LiNaBi₂Se₄ (P2/m, No. 10)
functional: PET-OMat-S (machine-learned potential)
formation energy from the elements: -0.71 eV per atom

CrGa₂S₄ (P3̄m1, No. 164)
functional: PBEsol+DMFT
largest screened d-shell local moment in the paramagnetic phase: 3.874 μ_B
maximum equal-time d-shell moment: 4.001 μ_B

LaMn2GeSi (I4mm), spins alternating (100) planes
functional: mBEEF
net magnetic moment μ: 0.00 μ_B/atom

anorpiment (As2S3) (P-1), at 1 GPa
functional: r2SCAN+D3(BJ)
m_h* (harmonic average over directions): 1.217 mₑ
median optical transition energy: 5.268 eV

LaIr₃Ni₂ (P6/mmm, No. 191)
functional: RPA@r2SCAN
formation energy from the elements: -0.39 eV per atom

NbSe (P6₃/mmc, No. 194)
functional: GGA-PBEsol
bulk modulus K: 166 GPa

LaYO₃ (R3̄, No. 148)
functional: AM05
computed band-gap energy: 4.05 eV

Ca₄Hf₃O₁₀ (I4/mmm, No. 139), lattice fixed to that of Sr₄Hf₃O₁₀
functional: GGA-PBEsol
m_h* (harmonic average over directions): 1.363 mₑ

Ba₂AuN (Cmcm, No. 63), (001)-plane biaxial strain: -1%
functional: GGA-PBEsol
E(ε) − E(0): 1.102 meV per atom
average in-plane stress (tensile positive): -0.754 GPa

MgAg₂SnTe₃Se (Ama2, No. 40)
functional: r²SCAN
remark: doubtful: the gap is so narrow that the bands may be inverted
effective mass of electrons: 0.07 mₑ

KAgH₃ (I4/mmm, No. 139)
functional: r²SCAN
mean atomic volume: 13.5 Å^3/atom

Eu2H3I (P-3m1)
functional: r²SCAN
net magnetic moment μ: 2.33 μ_B/atom